DFT results

Mn3TiO6 (P1) by r2SCAN+U => minimum Ti–O interatomic distance 1.86 Å, minimum Mn–O interatomic distance 1.88 Å
V₂MoTe₆ (C2/m) by r2SCAN+rVV10 => logarithmic volume derivative of the magnetic moment 1.70, B 29.0 GPa
NiRhPdPt (I-4m2) by r²SCAN => spontaneous magnetization 0.60 T, spin polarization ratio at the Fermi level -55 %
Sr(H2PO4)2 (P1) by r2SCAN+rVV10 => H 1s electron count per atom (filled states) 0.4, VBM-referenced center of mass of the occupied H 1s partial DOS -7.34 eV, P 3p electron count per atom (filled states) 1.1, VBM-referenced center of mass of the occupied P 3p partial DOS -4.97 eV, O 2p electron count per atom (filled states) 5.0, VBM-referenced center of mass of the occupied O 2p partial DOS -2.72 eV